Calculated properties

Formula	Space group	Case	Theory	Remark	Maximum local spin moment [Bohr magnetons]	Spin polarization near E_F [%]
(110) Ir4CoAl5 surface	P4/mmm, No. 123	6.3 Å film	PBEsol	doubtful	0.000	-7.82